Computed values

* triclinic AgZnVSO3 [P1]: r²SCAN formation enthalpy -1.55 eV/atom
* hexagonal BaHSI [P63mc]: r2SCAN+D3(BJ)-ATM lowest zone-center optical phonon frequency (negative if imaginary) 32.75 1/cm, average high-frequency dielectric constant 3.295, long-wavelength index of refraction (isotropic average) 1.815, Δn (ne − no) -0.042
* Ti4WCo3 [P4/mmm]: HSE06 (remark: without LO-TO splitting) maximum zone-center phonon frequency (no LO-TO splitting) 325 1/cm
* tetragonal TiAgGa2 [P4/mmm]: HSE06 Debye temperature from elastic wave velocities 349.9 K